Computed values

[band alignment in G0W0 (on r2SCAN's bands)] α-SrSiO3(10-1) surface in No. 15, against: Si: G0W0 conduction band offset relative to silicon = 3.29 eV, hole injection barrier from Si (G0W0) = 3.24 eV, G0W0 min(CBO, VBO) vs. Si = 3.24 eV